Formula, Space group, Case, Theory, Remark, Result
MgCdZnO₃, P6₃mc, "neutral interstitial Zn, simulation box of 48 atoms", r2SCAN, doubtful, total magnetic moment per cell 0.203 μ_B; maximum local spin moment 0.010 μ_B
TiAu₂Zn₂, Cmcm, -, rev-vdW-DF2, doubtful: it includes the strain energy of another functional's geometry, ΔH_f -0.29 eV atom⁻¹
Na₅HClF₃, Cm, -, SevenNet-0+D3(BJ) (machine-learned potential), -, Hill shear modulus 22.70 GPa; Hill-averaged Young's modulus 55.25 GPa; Γ-point frequency of the computational cell's topmost phonon branch 835.1 1/cm; energy relative to the composition-weighted average of Na₅HF₄ and Na₅HCl₄ in their C2/m forms 36.82 meV atom⁻¹; ν (Hill average) 0.217; polycrystalline longitudinal sound velocity 5.112 km/s
Mn₂Pt₁₀AsP, I4/mmm, -, SevenNet-l3i5 (machine-learned potential), -, ΔH_f -0.33 eV atom⁻¹
Mg₃VO₄, Cmmm, -, RS-DDH, -, computed largest energy gap near the Fermi level 3.576 eV; computed occupied-unoccupied gap 3.576 eV; maximum local spin moment 2.347 μ_B
Cu9ZnGa2, P4/mmm, "neutral Cu vacancy (site 2 of 4), 48-atom cell, from the pure elements", r2SCAN, -, ΔE_f 0.79 eV
wurtzite MgSe, P63mc, "Ag substituting for Mg, 1 in 24", OFR2, -, total magnetic moment per cell 1 μ_B; maximum local spin moment 0.226 μ_B
Sr3In4Ge2, C2/m, "(010) surface, 9.2 Å film", HSE06, doubtful: it includes the strain energy of another functional's geometry, γ_surf 0.71 J/m²